With MACE-MPA-0 (machine-learned potential), we obtain for Y4PSe2O [P2/m] (remark: without LO-TO splitting) a highest zone-center phonon of 335 cm-1.

With r²SCAN+D3(BJ), we obtain for Al3GaS4F4 [P3m1] a bulk modulus of 36 GPa.

In the lab, unstrained TlNiF3 (6H, P63/mmc) shows a saturation moment per atom of 0.084 μB (77 K). Calculations on cubic perovskite TlNiF3 (+1% biaxial strain in the (110) plane) with r2SCAN yield a magnetic moment of 0.00 μB/atom.

With r²SCAN+rVV10, we obtain for SnGeAs4Te8 [C2/m] a volume of 28.5 Å³/atom.

Calculations on TiMo2SiN2 [P4mm] (on the lattice of CrMo2SiN2) with HSE06 yield a calculated band gap of 0.00 eV.

Calculations on Au3Cd [I4/mmm] (-2% uniaxial strain along [110]) with PBEsol yield a density of states within about 0.2 eV of the Fermi level of 0.292 states/eV per atom, a mean Fermi velocity of 12.66 10⁵ m/s, an energy relative to the unstrained cell of 2.269 meV/atom and a uniaxial stress, positive in tension of -1.712 GPa.

With HSEsol, we obtain for Pt16BiSb [C2/m] a calculated band gap of 0.00 eV.

Calculations on La2TiNiO6 [R-3] with r2SCAN yield a formation energy of -3.26 eV/atom.